Computed values

| Crystal | System | Theory | Remark | Result |
|---|---|---|---|---|
| aqueous H$_2$O$_2$ etch step on an oxidized Ge nitride surface (cluster GeF$_3$-NH$_2$, Ge-N bond broken, O-O bond kept) | associative attack at 1 molar etchant, with 3 more water molecules included explicitly | PBE0-D3(BJ)/SMD//B3LYP-D4 | this method missed its lab check | Gibbs energy change ΔG for forming the prereaction complex from the separated reactants at 25 °C 26.8 kJ mol⁻¹; free energy of intermediate 1 (adduct) at 25 °C with respect to the separated reactants 4.4 kJ mol⁻¹; relative Gibbs energy of TS2 (hydrogen transfer, 25 °C, separated reactants as zero) 4.3 kJ mol⁻¹; ΔG(IM2) relative to isolated reactants (adduct, T = 25 °C) -5.8 kJ mol⁻¹; G(INT3, adduct) − G(separated reactants) at 25 °C -37.7 kJ mol⁻¹; free energy of the fourth transition state (forming the Ge–O bond) with respect to the isolated reactants at 25 °C -26.1 kJ mol⁻¹ |
| aqueous cleavage of the Si-Ge bond of SiH-Ge at a corner of a ten-atom cage cut from silicon and capped with H, as on a (111) face, with Si elsewhere (a cluster model of SiGe) by water | microsolvated by 3 additional waters, in pure water, associative channel | ωB97M-V/C-PCM//B3LYP-D4 | this method missed its lab check | Gibbs energy change ΔG for forming the prereaction complex from the separated reactants at 25 °C 28.8 kJ mol⁻¹; free energy of TS1 with respect to the isolated reactants at 25 °C (Si–O formation with 2 H transfers) 115.7 kJ mol⁻¹; free energy of intermediate 1 (adduct) at 25 °C with respect to the separated reactants 102.7 kJ mol⁻¹; ΔG(separated reactants → Int2) at 25 °C, with the bond cleaved and a new substituent on the central atom 119.6 kJ mol⁻¹; free energy at 25 °C of the third activated complex (2 hydrogen transfers) with the separated reactants taken as zero 118.0 kJ mol⁻¹; ΔG$_{PC}$ relative to isolated reactants (T = 25 °C) 2.0 kJ mol⁻¹ |
| hydrolytic cleavage of the yttrium–oxygen bond of the Y$_2$O$_3$ model compound Y(OH)$_2$(H$_2$O)-OY(OH)$_2$(H$_2$O) by H2O in an aqueous medium | 3 extra explicit H2O, pure water, hydrolysis reaction | ωB97M-V/C-PCM//B3LYP-D4 | this method missed its lab check; includes the metal's uptake of water; the metal may hold too few waters; forms with a further bridge, which can be much lower, were left out | Gibbs energy change ΔG for forming the prereaction complex from the separated reactants at 25 °C -122.8 kJ mol⁻¹; ΔG(separated reactants → TS) at 25 °C for Y–O rupture -72.7 kJ mol⁻¹; ΔG$_{PC}$ relative to isolated reactants (T = 25 °C) -82.2 kJ mol⁻¹ |
| the aqueous cleavage of the Si-O bond of Si(OH)2-O in the ring Si(OH)2O(SiH2O) (a cluster model of strained SiO2) by H2PO4⁻ | 3 further explicit waters, etchant at 1 mol/L, associative path | PBE0-D3(BJ)/SMD//B3LYP-D4 | this method missed its lab check | Gibbs energy change ΔG for forming the prereaction complex from the separated reactants at 25 °C -7.2 kJ mol⁻¹; ΔG‡(TS1) vs. separated reactants (Si–O formation, 25 °C) 2.8 kJ mol⁻¹; ΔG(INT) vs. separated reactants (adduct, 25 °C) -18.4 kJ mol⁻¹; ΔG of TS2 vs. separated reactants (Si–O cleavage, 25 °C) -8.7 kJ mol⁻¹; ΔG$_{PC}$ relative to isolated reactants (T = 25 °C) -99.8 kJ mol⁻¹ |
| the aqueous cleavage of the Si-Si bond of SiH2(SiH3)-SiH3 (a cluster model of silicon) by HF2⁻ | 1 further explicit water, etchant at 1 mol/L, associative path | r2SCAN-D4/SMD//B3LYP-D4 | this method missed its lab check; with so few waters the separated reactants lie too high, so the etchant seems too reactive | Gibbs energy change ΔG for forming the prereaction complex from the separated reactants at 25 °C 32.8 kJ mol⁻¹; ΔG‡(TS1) vs. separated reactants (Si–F formation, 25 °C) 65.1 kJ mol⁻¹; ΔG(INT) vs. separated reactants (adduct, 25 °C) 61.7 kJ mol⁻¹; ΔG(25 °C) for separated reactants → TS2 (2 H transfers accompanying Si–Si cleavage) 101.7 kJ mol⁻¹; ΔG$_{PC}$ relative to isolated reactants (T = 25 °C) -53.2 kJ mol⁻¹ |
| breaking of the Si-Ge bond in a cluster model of SiGe, SiH(OH)$_2$-GeH$_3$, by HF with H$_3$O⁺ participation in the aqueous phase | associative reaction path, 1 M etchant as a preformed complex, 3 added explicit waters | r2SCAN-D4/SMD//B3LYP-D4 | this method missed its lab check | Gibbs energy change ΔG for forming the prereaction complex from the separated reactants at 25 °C 22.1 kJ mol⁻¹; ΔG$_{TS1}$ referenced to the separate reactants (Si–F bond making and H transfer, T = 25 °C) 66.8 kJ mol⁻¹; free energy of intermediate 1 (adduct) at 25 °C with respect to the separated reactants 47.2 kJ mol⁻¹; ΔG of TS2 vs. separated reactants (Si–Ge cleavage, 25 °C) 75.3 kJ mol⁻¹; ΔG(separated reactants → Int2) at 25 °C, with the bond cleaved and a new substituent on the central atom 49.8 kJ mol⁻¹; ΔG$_{PC}$ relative to isolated reactants (T = 25 °C) -90.4 kJ mol⁻¹ |
| reaction in water of the OH⁻ anion with the silicon nitride model compound Si(OH)$_3$-NHSiH$_3$ to break the Si–N bond | associative attack at 1 molar etchant, with 2 more water molecules included explicitly | DLPNO-CCSD(T)/CBS//B3LYP-D4 plus ωB97M-V/SMD solvation | this method missed its lab check | Gibbs energy change ΔG for forming the prereaction complex from the separated reactants at 25 °C -20.5 kJ mol⁻¹; ΔG‡(TS1) vs. separated reactants (Si–O formation, 25 °C) 34.1 kJ mol⁻¹; free energy of intermediate 1 (adduct) at 25 °C with respect to the separated reactants 1.0 kJ mol⁻¹; relative Gibbs energy of TS2 (hydrogen transfer, 25 °C, separated reactants as zero) 36.4 kJ mol⁻¹; ΔG(IM2) relative to isolated reactants (adduct, T = 25 °C) 33.3 kJ mol⁻¹; ΔG$_{PC}$ relative to isolated reactants (T = 25 °C) -45.7 kJ mol⁻¹ |
| the aqueous cleavage of the Si-Si bond of SiH3-SiH3 (a cluster model of silicon) by F⁻ | 2 further explicit waters, etchant at 1 mol/L, associative path | PBE0-D3(BJ)/SMD//B3LYP-D4 | this method missed its lab check | Gibbs energy change ΔG for forming the prereaction complex from the separated reactants at 25 °C 32.2 kJ mol⁻¹; ΔG‡(TS1) vs. separated reactants (Si–F formation, 25 °C) 47.3 kJ mol⁻¹; free energy of intermediate 1 (adduct) at 25 °C with respect to the separated reactants 41.7 kJ mol⁻¹; ΔG(separated reactants → Int2) at 25 °C, with the bond cleaved and a new substituent on the central atom 83.2 kJ mol⁻¹; relative free energy ΔG of the bond-cleaved intermediate Int3 bearing a new group on the centre at 25 °C (separated reactants taken as zero) 77.4 kJ mol⁻¹; ΔG(TS4) vs. separated reactants (H transfer, 25 °C) 72.8 kJ mol⁻¹ |
| aqueous In–P oxidation reaction between H$_2$O$_2$ and the In(OH)$_2$(H$_2$O)–PH$_2$ molecular cluster model of InP | multistep oxidation pathway, [etchant] = 1 M, without additional explicit water | DLPNO-CCSD(T)/CBS//B3LYP-D4 plus ωB97M-V/SMD solvation | this method missed its lab check; includes the metal's uptake of water; the metal may hold too few waters | Gibbs energy change ΔG for forming the prereaction complex from the separated reactants at 25 °C 9.0 kJ mol⁻¹; ΔG$_{TS1}$ relative to infinitely separated reactants (transfer of 2 H), 25 °C 114.6 kJ mol⁻¹; relative free energy of intermediate 1 from the separated reactants, bond intact and no new group except water on the metal, 25 °C 45.5 kJ mol⁻¹; ΔG(TS2, In–O formation + H transfer) vs. separated reactants at 25 °C 85.6 kJ mol⁻¹; Gibbs free energy of the second intermediate (bond intact, new non-water ligand on the metal) relative to the separated reactants at 25 °C 40.5 kJ mol⁻¹; relative free energy of the third TS with respect to the separated reactants, P-O forms, In-P breaks, O-O breaks and H transfers, 25 °C 107.6 kJ mol⁻¹ |
| aqueous cleavage of the Si-Ge bond of SiH2-Ge on an edge of a ten-atom cage cut from silicon and capped with H, as on a (100) face, with Si elsewhere (a cluster model of SiGe) by OH⁻ | microsolvated by 3 additional H2O, c(etchant) = 1 mol/L, direct path without an adduct | PBE0-D3(BJ)/SMD//B3LYP-D4 | this method missed its lab check | Gibbs energy change ΔG for forming the prereaction complex from the separated reactants at 25 °C 32.0 kJ mol⁻¹; Gibbs free energy of the first transition state (Si–O formation, Si–Ge cleavage and H transfer) relative to the separated reactants at 25 °C 52.0 kJ mol⁻¹; Gibbs free energy of the intermediate (bond cleaved, new group on the central atom) relative to the separated reactants at 25 °C 8.4 kJ mol⁻¹; relative Gibbs energy of TS2 (hydrogen transfer, 25 °C, separated reactants as zero) 26.9 kJ mol⁻¹; ΔG$_{PC}$ relative to isolated reactants (T = 25 °C) -17.1 kJ mol⁻¹ |
| gallium silicate model compound Si(OH)$_3$-OGa(OH)$_2$(H$_2$O) undergoing Si–O cleavage by HF$_2$⁻ in aqueous medium | associative attack at 1 molar etchant, with 3 more water molecules included explicitly | ωB97M-V/C-PCM//B3LYP-D4 | this method missed its lab check; includes the metal's uptake of water; the metal may hold too few waters; forms with a further bridge, which can be much lower, were left out | Gibbs energy change ΔG for forming the prereaction complex from the separated reactants at 25 °C -14.2 kJ mol⁻¹ |
| aqueous acid attack by H$_3$O⁺ on cluster-modeled Y$_2$O$_3$ (Y(OH)F(H$_2$O)-OY(OH)$_2$(H$_2$O)) with hydrolytic Y-O bond rupture | extra explicit H2O: 3, etchant: 1 mol/L, reaction type: hydrolysis | ωB97M-V/SMD//B3LYP-D4 | this method missed its lab check; includes the metal's uptake of water; the metal may hold too few waters; forms with a further bridge, which can be much lower, were left out | Gibbs energy change ΔG for forming the prereaction complex from the separated reactants at 25 °C -142.9 kJ mol⁻¹; ΔG(separated reactants → TS) at 25 °C for Y–O rupture -92.2 kJ mol⁻¹; ΔG$_{PC}$ relative to isolated reactants (T = 25 °C) -105.6 kJ mol⁻¹ |
| oxidation by aqueous HO$_2$⁻ of the Si–H bond in silicon modeled as a Si(SiH$_3$)$_3$–H cluster | 1 extra explicit H2O, 1 M etchant, multistep oxidation | PBE0-D3(BJ)/SMD//B3LYP-D4 | this method missed its lab check; with so few waters the separated reactants lie too high, so the etchant seems too reactive | Gibbs energy change ΔG for forming the prereaction complex from the separated reactants at 25 °C 34.4 kJ mol⁻¹; ΔG(INT) vs. separated reactants (adduct, 25 °C) 17.5 kJ mol⁻¹; ΔG(TS2) vs. separated reactants (H–O forming, Si–H and O–O breaking, 25 °C) 68.4 kJ mol⁻¹; ΔG$_{PC}$ relative to isolated reactants (T = 25 °C) -405.4 kJ mol⁻¹ |
| aqueous-phase reaction of HF plus H$_3$O⁺ with the hafnium silicate model cluster Hf(OSiH$_3$)$_2$(OH)–OSiH$_3$ that breaks the Hf–O bond | 3 additional explicit water molecules, 1 M preassociated etchant, incoming ligand binds to the metal first | LC-ωPBE-D3(BJ)/SMD//B3LYP-D4 | this method missed its lab check; includes the metal's uptake of water; the metal may hold too few waters; forms with a further bridge, which can be much lower, were left out | Gibbs energy change ΔG for forming the prereaction complex from the separated reactants at 25 °C -67.6 kJ mol⁻¹; ΔG$_{TS1}$ referenced to the separate reactants (Hf–F bond making and H transfer, T = 25 °C) -36.8 kJ mol⁻¹; ΔG for forming the first intermediate, with the bond unbroken and a new non-water ligand on the metal, from the separate reactants at 25 °C -83.0 kJ mol⁻¹; Gibbs free energy of the second intermediate (bond intact, new non-water ligand on the metal) relative to the separated reactants at 25 °C -90.5 kJ mol⁻¹; ΔG(separated reactants → Hf-O cleavage TS3) at 25 °C -65.7 kJ mol⁻¹; ΔG$_{PC}$ relative to isolated reactants (T = 25 °C) -91.7 kJ mol⁻¹ |
| aqueous acid attack by H$_3$O⁺ on cluster-modeled SiO$_2$ (Si(OH)$_2$F-OSi(OH)$_3$) with hydrolytic Si-O bond rupture | 1 extra explicit H2O, etchant concentration 1 mol/L, stepwise via adduct | PBE0-D3(BJ)/SMD//B3LYP-D4 | this method missed its lab check; with so few waters the separated reactants lie too high, so the etchant seems too reactive | Gibbs energy change ΔG for forming the prereaction complex from the separated reactants at 25 °C 23.6 kJ mol⁻¹; ΔG‡(TS1) vs. separated reactants (Si–O formation, 25 °C) 63.8 kJ mol⁻¹; free energy of intermediate 1 (adduct) at 25 °C with respect to the separated reactants 62.2 kJ mol⁻¹; relative Gibbs energy of TS2 (hydrogen transfer, 25 °C, separated reactants as zero) 90.5 kJ mol⁻¹; ΔG(IM2) relative to isolated reactants (adduct, T = 25 °C) 90.5 kJ mol⁻¹; TS3 free energy referenced to the free reactants (H transfer, 25 °C) 90.4 kJ mol⁻¹ |
| Zr–O bond cleavage in Zr(OH)$_2$F-OZr(OH)$_3$ (a cluster model of ZrO$_2$) by F⁻ in aqueous solution | 3 additional explicit water molecules, 1 M etchant, pathway in which the metal first binds the incoming group | ωB97M-V/SMD//B3LYP-D4 | this method missed its lab check; includes the metal's uptake of water; the metal may hold too few waters; forms with a further bridge, which can be much lower, were left out | Gibbs energy change ΔG for forming the prereaction complex from the separated reactants at 25 °C -49.0 kJ mol⁻¹; ΔG‡(TS1) vs. separated reactants (Zr–F formation, 25 °C) -45.3 kJ mol⁻¹ |
| aqueous HO$_2$⁻ oxidizing the Si-Si bond of the SiGe model cluster SiF$_3$-Si(SiH$_3$)(GeH$_3$)$_2$ | 3 extra explicit H2O, [etchant] = 1 M, multistep oxidation pathway | r2SCAN-D4/SMD//B3LYP-D4 | this method missed its lab check | Gibbs energy change ΔG for forming the prereaction complex from the separated reactants at 25 °C 19.0 kJ mol⁻¹; ΔG(INT) vs. separated reactants (adduct, 25 °C) -59.8 kJ mol⁻¹; second transition-state free energy at 25 °C for silicon–oxygen bond formation with hydrogen transfer and cleavage of the Si–Si and O–O bonds, referenced to infinitely separated reactants -63.8 kJ mol⁻¹; ΔG$_{PC}$ relative to isolated reactants (T = 25 °C) -562.2 kJ mol⁻¹ |
| the aqueous cleavage of the Ge-Ge bond of Ge(GeH3)2F-GeH3 (a cluster model of germanium) by OH⁻ | 3 further explicit waters, etchant at 1 mol/L, associative path | ωB97M-V/C-PCM//B3LYP-D4 | this method missed its lab check | Gibbs energy change ΔG for forming the prereaction complex from the separated reactants at 25 °C 18.0 kJ mol⁻¹; free energy of intermediate 1 (adduct) at 25 °C with respect to the separated reactants -13.3 kJ mol⁻¹; ΔG(separated reactants → Int2) at 25 °C, with the bond cleaved and a new substituent on the central atom 48.6 kJ mol⁻¹; TS3 free energy referenced to the free reactants (H transfer, 25 °C) 72.6 kJ mol⁻¹; ΔG$_{PC}$ relative to isolated reactants (T = 25 °C) 9.0 kJ mol⁻¹ |
| the aqueous cleavage of the Mo-O bond of MoO2(OH)-OMoO2OH (a cluster model of MoO3) by F⁻ | 2 further explicit waters, etchant at 1 mol/L, a path on which the metal first binds the new group | PBE0-D3(BJ)/SMD//B3LYP-D4 | this method missed its lab check; includes the metal's uptake of water; the metal may hold too few waters; forms with a further bridge, which can be much lower, were left out | Gibbs energy change ΔG for forming the prereaction complex from the separated reactants at 25 °C -51.3 kJ mol⁻¹; ΔG$_{TS1}$ referenced to the separate reactants (Mo–F bond making and H transfer, T = 25 °C) -32.8 kJ mol⁻¹; ΔG of the intermediate vs. separated reactants (bond intact, new ligand other than H2O on the metal, 25 °C) -56.6 kJ mol⁻¹; Gibbs free energy ΔG at 25 °C of the second transition state, in which the Mo–O bond breaks and H is transferred, referenced to infinitely separated reactants -28.8 kJ mol⁻¹; ΔG$_{PC}$ relative to isolated reactants (T = 25 °C) -30.0 kJ mol⁻¹ |
| aqueous H$_2$O$_2$/HF oxidation of the edge SiH(OH)-Si bond on an H-terminated Si10 cage representing Si(100) | 3 additional explicit water molecules, 1 M preassociated etchant, stepwise oxidation | LC-ωPBE-D3(BJ)/SMD//B3LYP-D4 | this method missed its lab check | Gibbs energy change ΔG for forming the prereaction complex from the separated reactants at 25 °C 13.1 kJ mol⁻¹; free energy of TS1 with respect to the isolated reactants at 25 °C (Si–O formation with 5 H transfers) 53.3 kJ mol⁻¹; ΔG(INT) vs. separated reactants (adduct, 25 °C) 38.1 kJ mol⁻¹; ΔG‡ of TS2 measured from the separated reactants at 25 °C (Si–O formation with Si–Si and O–O scission and 3 H transfers) 92.1 kJ mol⁻¹; ΔG$_{PC}$ relative to isolated reactants (T = 25 °C) -477.4 kJ mol⁻¹ |
| the aqueous cleavage of the Al-As bond of Al(OH)2(H2O)-AsH2 (a cluster model of AlAs) by HBr | 3 further explicit waters, etchant at 1 mol/L, its parts already together, direct path with no adduct | ωB97M-V/C-PCM//B3LYP-D4 | this method missed its lab check; includes the metal's uptake of water; the metal may hold too few waters | Gibbs energy change ΔG for forming the prereaction complex from the separated reactants at 25 °C -37.0 kJ mol⁻¹; Gibbs energy at 25 °C of the hydrogen-transfer transition state TS1 with respect to the infinitely separated reactants 25.0 kJ mol⁻¹; free-energy change at 25 °C from the separated reactants to the intermediate with the bond unbroken and no new group besides water on the metal -68.2 kJ mol⁻¹; ΔG‡_TS2 vs. infinitely separated reactants, Al-Br formation with Al-As scission, 25 °C -26.6 kJ mol⁻¹; ΔG$_{PC}$ relative to isolated reactants (T = 25 °C) -84.1 kJ mol⁻¹ |
| the aqueous oxidation of the Ge-Ge bond of GeH2(OH)-GeH3 (a cluster model of germanium) by H2SO5 | 3 further explicit waters, etchant at 1 mol/L, its parts already together, multistep oxidation | ωB97M-V/C-PCM//B3LYP-D4 | this method missed its lab check | Gibbs energy change ΔG for forming the prereaction complex from the separated reactants at 25 °C 3.1 kJ mol⁻¹; ΔG‡(TS1) vs. separated reactants (Ge–O formation, 25 °C) 25.6 kJ mol⁻¹; free energy of intermediate 1 (adduct) at 25 °C with respect to the separated reactants 23.0 kJ mol⁻¹; relative Gibbs energy of TS2 (hydrogen transfer, 25 °C, separated reactants as zero) 22.8 kJ mol⁻¹; ΔG(IM2) relative to isolated reactants (adduct, T = 25 °C) 12.3 kJ mol⁻¹; ΔG$_{PC}$ relative to isolated reactants (T = 25 °C) -380.1 kJ mol⁻¹ |
| Ge-Ge bond-breaking attack of OH⁻(aq) on the GeH$_2$(GeH$_3$)-GeH$_3$ cluster model of germanium | microsolvated by 6 additional H2O, c(etchant) = 1 mol/L, direct path without an adduct | ωB97M-V/C-PCM//B3LYP-D4 | this method missed its lab check | Gibbs energy change ΔG for forming the prereaction complex from the separated reactants at 25 °C 40.3 kJ mol⁻¹; Gibbs free energy of the intermediate (bond cleaved, new group on the central atom) relative to the separated reactants at 25 °C 80.7 kJ mol⁻¹; relative Gibbs energy of TS2 (hydrogen transfer, 25 °C, separated reactants as zero) 109.5 kJ mol⁻¹; ΔG$_{PC}$ relative to isolated reactants (T = 25 °C) 40.5 kJ mol⁻¹ |
| wet-chemical oxidation of the Ge-Ge bond in the germanium model cluster GeH(GeH$_3$)(OH)-GeH$_3$ by aqueous H$_2$O$_2$ containing HCl | 3 additional explicit water molecules, 1 M preassociated etchant, stepwise oxidation | LC-ωPBE-D3(BJ)/SMD//B3LYP-D4 | this method missed its lab check | Gibbs energy change ΔG for forming the prereaction complex from the separated reactants at 25 °C 1.7 kJ mol⁻¹; free energy of intermediate 1 (adduct) at 25 °C with respect to the separated reactants 10.4 kJ mol⁻¹; ΔG(IM2) relative to isolated reactants (adduct, T = 25 °C) 30.3 kJ mol⁻¹; Gibbs energy of the third transition state relative to the separated reactants (2 Ge-O bonds form, Ge-Ge breaks, O-O breaks and H transfer, 25 °C) 142.7 kJ/mol; ΔG$_{PC}$ relative to isolated reactants (T = 25 °C) -366.6 kJ mol⁻¹ |
| the aqueous oxidation of the Si-H bond of SiH2(GeH3)-H (a cluster model of SiGe) by H2O2 with F⁻ | 3 further explicit waters, etchant at 1 mol/L, its parts already together, multistep oxidation | LC-ωPBE-D3(BJ)/SMD//B3LYP-D4 | this method missed its lab check | Gibbs energy change ΔG for forming the prereaction complex from the separated reactants at 25 °C 23.2 kJ mol⁻¹; free energy of TS1 with respect to the isolated reactants at 25 °C (Si–O formation with 2 H transfers) 78.7 kJ mol⁻¹; ΔG(INT) vs. separated reactants (adduct, 25 °C) 81.2 kJ mol⁻¹; G$_{rel}$ of TS2 (H–O formation + Si–H scission + O–O scission + H transfer, 25 °C, zero at isolated reactants) 152.5 kJ mol⁻¹; ΔG$_{PC}$ relative to isolated reactants (T = 25 °C) -395.3 kJ mol⁻¹ |
| OH⁻/N(CH$_3$)$_4$⁺ etching of the Si-H bond of the SiH(GeH$_3$)$_2$-H cluster (model for SiGe) in water | associative reaction path, 1 M etchant as a preformed complex, 3 added explicit waters | ωB97M-V/SMD//B3LYP-D4 | this method missed its lab check | Gibbs energy change ΔG for forming the prereaction complex from the separated reactants at 25 °C 25.0 kJ mol⁻¹; ΔG‡(TS1) vs. separated reactants (Si–O formation, 25 °C) 46.0 kJ mol⁻¹; free energy of intermediate 1 (adduct) at 25 °C with respect to the separated reactants 16.8 kJ mol⁻¹; ΔG(separated reactants → Int2) at 25 °C, with the bond cleaved and a new substituent on the central atom 51.8 kJ mol⁻¹; ΔG$_{PC}$ relative to isolated reactants (T = 25 °C) -58.4 kJ mol⁻¹ |
| aqueous oxidation of the Si-H bond of Si-H on the dimer of a nine-atom cage cut from Si(100) and capped with H (a cluster model of silicon) by H2O2 with F⁻ | 3 additional explicit water molecules, 1 M preassociated etchant, stepwise oxidation | PBE0-D3(BJ)/SMD//B3LYP-D4 | this method missed its lab check | Gibbs energy change ΔG for forming the prereaction complex from the separated reactants at 25 °C 23.6 kJ mol⁻¹; free energy of TS1 with respect to the isolated reactants at 25 °C (Si–O formation with 2 H transfers) 82.0 kJ mol⁻¹; ΔG(INT) vs. separated reactants (adduct, 25 °C) 72.0 kJ mol⁻¹; G$_{rel}$ of TS2 (H–O formation + Si–H scission + O–O scission + H transfer, 25 °C, zero at isolated reactants) 113.1 kJ mol⁻¹; ΔG$_{PC}$ relative to isolated reactants (T = 25 °C) -380.5 kJ mol⁻¹ |
| the aqueous cleavage of the Ge-Si bond of GeH(OH)2-SiH3 (a cluster model of SiGe) by acid hydrolysis with H3O⁺ | 3 further explicit waters, etchant at 1 mol/L, dissociative path | ωB97M-V/SMD//B3LYP-D4 | this method missed its lab check; probably too high, as the hydronium must stay beside the bond | Gibbs energy change ΔG for forming the prereaction complex from the separated reactants at 25 °C 27.1 kJ mol⁻¹; Gibbs free energy of the 1st TS referenced to reactants at infinite separation, Ge–Si bond cleavage and H transfer, T = 25 °C 211.1 kJ mol⁻¹; G$_{rel}$ of the intermediate (bond cleaved without replacement, T = 25 °C, isolated reactants as zero) 141.3 kJ mol⁻¹; ΔG$_{PC}$ relative to isolated reactants (T = 25 °C) 3.0 kJ mol⁻¹ |